DFT results

At the PBEsol level, Cr_Sc in delafossite CuScO2 (R-3m) (sublattice concentration 1/7) shows a total spin moment ms of the cell of 3 μB and a maximum local spin moment of 2.767 μB.
According to optPBE-vdW, a (001)-oriented surface of tetragonal AuNi (P4/nmm) (6.9 Å thick film) has an E_vac − EF of 5.2 eV.
According to rev-vdW-DF2, monoclinic Ga2Te5 (C2/m) has a CBM effective mass of 0.40 m₀.
According to HSE06, monoclinic Al3B2P4As (Cm) has a volume per atom of 17 Å³/atom.
According to OFR2, Zr_Ti in orthorhombic TiWC2 (Pmm2) (sublattice concentration 1/8) (remark: doubtful: it includes the strain energy of another functional's geometry) has a ΔE_sub of 0.3 eV.
According to PBEsol, BaSr3Pt4In8 (Cm) has an average nearest-neighbor distance around Ba (CN = 13) of 3.465 Å and an average nearest-neighbor distance around Sr (CN = 13) of 3.437 Å.
According to HSE06, a (100)-oriented surface of tetragonal Fe2Na2OSe2 (I4/mmm) (8.0 Å thick film) (remark: doubtful) has a CBM depth below vacuum of 2.8 eV.
According to r2SCAN+D3(BJ)+SOC, Cl substituting for Se in TaMo3S7Se (P3m1) (1 in 4) (remark: doubtful: it includes the strain energy of another functional's geometry) has a ΔE_sub of 0.4 eV.
At the LDA level, Sn substituting for Ca in rock-salt CaO (Fm-3m) (1 in 16) (remark: doubtful: it includes the strain energy of another functional's geometry) shows a ΔE_sub of 4.7 eV.
According to r2SCAN, Pt substituting for Ni in Ni3Si (Pm-3m) (1 in 24) has a length of lattice vector a of 3.486 Å, an avg. dopant–NN distance (12 neighbors) of 2.526 Å and a relative variation of the volume per atom of 1.888 %.
At the WC level, Te_Br (5-fold site) in monoclinic BeCsBr3 (C2/m) (sublattice concentration 1/24) shows a total spin moment ms of the cell of 1 μB and a maximum local spin moment of 0.351 μB.
According to BLYP, a two-dimensional (2D) nanosheet of Bi2STeI2 (remark: doubtful) has an ionization energy of 5.9 eV.
According to HSE06, a (100)-oriented surface of tetragonal PdYBC (P4/nmm) (9.3 Å thick film) (remark: doubtful: it includes the strain energy of another functional's geometry) has a surface energy per unit area of 1.8 J/m².
According to LDA, a (100)-oriented surface of tetragonal Y2MgSe3 (I4/mmm) (7.9 Å thick film) (remark: doubtful: it includes the strain energy of another functional's geometry) has a surface energy per unit area of 1.1 J/m².
At the HSE12 level, CuAg3Hg2Sn2Te8 (C2) shows a calculated VBM–CBM gap of 0.5 eV.
According to HSE06, Pb_Sn in tetragonal Sn2Ni5Pt (I4/mmm) (sublattice concentration 1/8) has a density of states within about 0.4 eV of the Fermi energy of 0.428 states/eV per atom.